First-principles data

With GGA-PBEsol, we obtain for the (100) face of ordered BeSn0.5Ge0.5P2 in No. 82 (10.5 Å film) (remark: doubtful: the cells may differ in a second way, such as a distortion that only some of them made, so their differences needn't come from the stated change) an ionization potential of 5.04 eV.
With HSE, we obtain for the (100) face of PdRhAs in No. 129 (3.9 Å film) a work function of 4.78 eV.
With LDA, we obtain for a sheet of Sn5S8Se2 in C2/m (1 layer) (remark: doubtful: it includes the strain energy of another functional's geometry) a formation energy of -0.40 eV/atom.
With HSE06+BSE, we obtain for LaCN2Cl in No. 11 (remark: doubtful) a binding energy of the lowest direct exciton of 0.808 eV, an energy of the lowest bright exciton of 4.116 eV and a refractive index at 589 nm with excitons of 2.252.
With r²SCAN, we obtain for PdRh2 in No. 139 a lattice constant a of 2.712 Å, a lattice constant c of 11.53 Å, a density of 12.23 g/cm³, a mean distance to the nearest neighbour of 2.661 Å and a shortest distance between two atoms of 2.636 Å.
With HSE, we obtain for substitutional antimony on the phosphorus site in ferrous pyrophosphate in No. 12 (1 in 6) (remark: doubtful: the cells may be in different spin or electronic states, so their differences needn't come from the stated change) a calculated widest gap near the Fermi level of 0.973 eV and a calculated gap between filled and empty levels of 0.932 eV.
Calculations on As4Se3SBr4 in No. 8 with PET-OMat-S+D3(BJ) (machine-learned potential) yield a formation energy of -0.42 eV/atom.
Calculations on neutral gold on the palladium site in AuPd in No. 12 (36-atom cell) with GGA-PBEsol (remark: doubtful: the average over energy may be far from the value at the Fermi level itself, and can even change the other way) yield a density of states within about 0.4 eV of the Fermi level of 0.877 states/eV per atom.
With r²SCAN, we obtain for a neutral Al vacancy (next to 3 Al and 2 Rh) in BaRhAl6 in P4/mmm (32-atom cell) a mean outward shift of the defect site's first shell of neighbours of -0.054 Å and a largest shift of a host atom of 0.181 Å.
Calculations on neutral zinc on the silver site (14-fold site) in Zn3Ag9La in No. 2 (26-atom cell, from the pure elements) with vdW-DF-cx (remark: doubtful: it includes the strain energy of another functional's geometry) yield a formation energy of 0.08 eV.
Calculations on InNb4B2P in No. 187 with SG4 (remark: doubtful: it includes the strain energy of another functional's geometry) yield a formation energy of -0.70 eV/atom.
Calculations on substitutional cadmium on the antimony site (site 4 of 6) in InBiSb6Te12 in No. 1 (1 in 12) with HSE06+D3(BJ) (remark: doubtful: it includes the strain energy of another functional's geometry) yield a substitution energy of -0.30 eV.
Calculations on the (100) face of MnCaCsCl6 in No. 5 (10.4 Å film) with HSE12 yield a calculated band gap of 2.36 eV.
With HSE12, we obtain for Mo2Ga2C in P63/mmc a density of states within about 0.4 eV of the Fermi level of 0.282 states/eV per atom.
With HSE, we obtain for the (110) face of B2 TcV (4.2 Å film) (remark: doubtful: it includes the strain energy of another functional's geometry) a surface energy of 3.26 J/m2.
Calculations on the (001) face of Nb2O2F3 in No. 15 (10.7 Å film) with r²SCAN+rVV10 yield an electron affinity of 3.70 eV.